DFT results

## MgCdZnS3 (P63mc), (10-10) facet, slab thickness = 6.9 Å
DFT (PBEsol) results
valence band maximum below the vacuum level: 4.5 eV

## Sc2CrH6 (Fm-3m), (111) surface, 15.0 Å film
HISS results
valence band maximum below the vacuum level: 3.7 eV